{"compound": "SrZnOTe", "space_group": "Cmc21", "method": "MACE-MPA-0+D3(BJ) (machine-learned potential)", "isotropic shear modulus μ (Hill approximation) [GPa]": 25.53, "polycrystalline Young's modulus (Hill) [GPa]": 65.71, "Poisson's ratio (Voigt–Reuss–Hill average)": 0.287, "longitudinal sound speed in the polycrystalline material [km/s]": 3.997, "transverse elastic wave velocity in the polycrystal [km/s]": 2.184, "Debye temperature ΘD from the average sound velocity [K]": 254.9}
{"compound": "Co₂MnPb", "space_group": "Fm-3m", "method": "DFT-r2SCAN", "wavenumber of the lowest-lying optical phonon at the Brillouin zone centre (negative if imaginary) [1/cm]": 176.4}
{"compound": "Hg3Zn5S7Se", "space_group": "P3m1", "method": "optB88-vdW", "mean atomic volume [Å³ per atom]": 22}
{"compound": "Sn4TiS4Se6", "space_group": "P3m1", "method": "MGGAC", "theoretical band gap [eV]": 0.8}